First-principles data

K2SrSb2O7 in I4/mmm was studied in MS2, where its theoretical min. direct gap equals 1.327 eV.

Within DFT-PBEsol, In2AlN3 in P3m1 (uniaxial [0001] strain of +1.5%, laterally clamped) is found to have a theoretical min. direct gap of 0.240 eV.

Within SOGGA, Pt4CuZn3 in I4/mmm ((110) in-plane biaxial strain of -3%) is found to have a theoretical energy band gap of 0.0 eV.

CS2 in Cmce ((001) in-plane biaxial strain of -2.4%) was studied in DFT (LDA) (remark: doubtful: it relaxed to a cell whose proportions differ from the given one's by over 8%), where its mean atomic volume equals 21 Å3/atom.

Within vdW-DF, MgNi2O5 in Cmcm (no spin) is found to have a density of states N(E) averaged over approximately E_F ± 0.4 eV of 0.771 states/eV per atom.

Within BEEF-vdW, Fe2Co7Pt3 in Cm is found to have a density of states N(E) averaged over approximately E_F ± 0.4 eV of 0.992 states/eV per atom, a spin polarization P close to the Fermi level of -58.69 % and a maximum site-projected spin moment of 2.737 Bohr magnetons.

Within LDA (VWN), Ac2SiI2 in P-3m1 (remark: doubtful: the gap is so narrow that the bands may be inverted) is found to have an orientationally averaged effective hole mass (harmonic average) of 0.359 mₑ.

K3NaNb4O12 in Im-3m was studied in DFT (LDA) (remark: doubtful: it includes the strain energy of another functional's geometry), where its heat of formation equals -3.0 eV/atom.